amorphous phase of TiSi2O6, one HCl molecule
functional: transition-state theory on rev-vdW-DF2 on r²SCAN+rVV10 geometries
remark: not checked against measurements; a learned potential made the glass; for the intact gas, which may also react with the glass; uncertain by an order of magnitude or more; a real film may be far more permeable; in some cells counted from a lower form of the glass
decadic logarithm of the gas permeability coefficient in mol/(m s Pa), low-concentration limit, 200 °C, median of 5 model cells: -31.5
decadic logarithm of the gas permeability coefficient in mol/(m s Pa), low-concentration limit, 400 °C, median of 5 model cells: -26.8
decadic logarithm of the gas permeability coefficient in mol/(m s Pa), low-concentration limit, 900 °C, median of 5 model cells: -21.8